Task: estimate the PBEsol result for a single gold atom on the (10-10) face of ruthenium.
Answer: nearest-neighbour distance to Ru at the saddle point for the most facile hop 2.50 Å, height h at the TS of the most favorable hop, above the top atom of the clean surface 1.72 Å, atoms-in-molecules (AIM) charge at the saddle point of the minimum-barrier hop -0.29 e and Hirshfeld spin moment (absolute value) of the diffusing adatom at the top of the lowest hopping barrier 0.00 μ_B